crystal & case & theory & remark & core-level Hf 4f7/2 binding energy (from the vacuum level of the adsorbate-free surface, calibrated to one measured line) [eV] \\
\hline
clean monoclinic HfO2(001) surface & surface Hf atom (bonded to 6 O, and to O of the adsorbate; 1.1 Å below the adsorbate-free surface's top heavy atom) beside intact adsorbed H2O, coverage = 0.95/nm2 & PBEsol ΔSCF on r2SCAN+rVV10 geometries & its lab check passed, but had no case like this; the surface is metastable, as it has a lower form; its calibration, in a metal, may not carry over; at best metastable, as a reacted form is lower; less sure for a transition metal in a compound & 21.90 \\